DFT (PBE) run on Ti4AlGeC2 in P-6m2, Hg substituting for Al, under -1.2% of biaxial strain in the (0001) plane (on the ordered crystal's own axes), 1 in 4 finished: substitution energy E_sub = 0.66 eV
SevenNet-0 (machine-learned potential) run on BaGa2H2 in P-3m1, F substituting for H, 1 in 12 (remark: doubtful: it relaxed to a cell whose proportions differ from the given one's by over 8%) finished: substitution energy E_sub = -3.78 eV
DFT (PBE) run on ZnS in Cm, P substituting for S (site 4 of 5), 1 in 15 finished: substitution energy E_sub = 2.31 eV
PET-OMAD-S (machine-learned potential) run on hcp Hf in P6_3/mmc, substitutional Zr impurity (Zr_Hf), 1/36 substitution finished: substitution energy E_sub = -0.01 eV
PET-OMat-S (machine-learned potential) run on monoclinic C2GeSi3 in P2_1, As replacing Ge (As_Ge), 1/4 substitution finished: substitution energy E_sub = 0.22 eV
optB88-vdW run on tetragonal GeIrPd in P4/nmm, Al replacing Ge (Al_Ge), 1/8 substitution (remark: doubtful: it includes the strain energy of another functional's geometry) finished: substitution energy E_sub = -1.01 eV
DFT (PBEsol) run on trigonal Cd2SeTe in P3m1, As replacing Te (As_Te), 1/9 substitution finished: substitution energy E_sub = 1.32 eV
DFT (r2SCAN) run on trigonal Pb3S2Te in P-3m1, Se replacing Te (Se_Te), 1/4 substitution finished: substitution energy E_sub = -0.36 eV
DFT (r2SCAN) run on monoclinic S2SeTi3 in Cm, Sn replacing Ti (Sn_Ti) (next to 3 S and 3 Se), 1/18 substitution (remark: doubtful: it includes the strain energy of another functional's geometry) finished: substitution energy E_sub = 4.77 eV
DFT (PBEsol) run on cubic C4GeSi3 in P-43m, Sb replacing Ge (Sb_Ge), 1/4 substitution (remark: doubtful: it includes the strain energy of another functional's geometry) finished: substitution energy E_sub = 2.84 eV
MACE-MPA-0 (machine-learned potential) run on trigonal Cd3SSeTe in P3m1, Cl replacing S (Cl_S) (site 2 of 2), 1/6 substitution finished: substitution energy E_sub = -0.14 eV
DFT (r2SCAN) run on CaMgF4 in P4/mmm, Ag substituting for Ca, 1 in 4 finished: substitution energy E_sub = 9.37 eV
DFT (PBEsol) run on trigonal MoN2Ta in P-3m1, S replacing N (S_N), 1/18 substitution finished: substitution energy E_sub = 2.06 eV
MACE-MPA-0 (machine-learned potential) run on orthorhombic CaHf2O5 in Cmcm, N replacing O (N_O) (next to 2 Ca and 2 Hf), 1/20 substitution finished: substitution energy E_sub = 4.95 eV
PET-OMat-S (machine-learned potential) run on trigonal AlBaGa3Sr in P3m1, Na replacing Sr (Na_Sr), 1/4 substitution finished: substitution energy E_sub = 1.28 eV
DFT (r2SCAN) run on cubic CsO6RbSb2 in Fm-3m, Ba replacing Rb (Ba_Rb), 1/4 substitution finished: substitution energy E_sub = -5.06 eV
PBE+D3(BJ) run on Sn2S3Se in P2/m, Bi substituting for Se, 1 in 4 finished: substitution energy E_sub = 1.41 eV
PET-OMat-S (machine-learned potential) run on monoclinic GePt2Si in P2_1/m, Ga replacing Si (Ga_Si), 1/8 substitution finished: substitution energy E_sub = -0.10 eV
SCAN run on CaCuP in P63/mmc, Pb substituting for Cu, 1 in 8 (remark: doubtful: it includes the strain energy of another functional's geometry) finished: substitution energy E_sub = 2.73 eV
DFT (PBEsol) run on orthorhombic InN6Sc5 in Cmmm, O replacing N (O_N) (site 3 of 4), 1/12 substitution (remark: doubtful) finished: substitution energy E_sub = -2.90 eV
DFT (PBE) run on tetragonal CGe2Si in P-4m2, Ga replacing Si (Ga_Si), 1/8 substitution finished: substitution energy E_sub = 0.45 eV
DFT (PBE) run on orthorhombic AlNbO4 in Pbcn, N replacing O (N_O) (next to 1 Al and 2 Nb), 1/32 substitution (remark: doubtful: it includes the strain energy of another functional's geometry) finished: substitution energy E_sub = 4.72 eV
PET-OMat-S+D3(BJ) (machine-learned potential) run on hexagonal N2S2SiV2 in P-6m2, Se replacing N (Se_N) (3-fold site), -2.4% biaxial strain in the (0001) plane (indexed on the ordered cell), 1 in 8 finished: substitution energy E_sub = 7.40 eV
PET-OMat-S (machine-learned potential) run on Mg2AgZn in Fm-3m, Cd substituting for Ag, 1 in 8 finished: substitution energy E_sub = 0.41 eV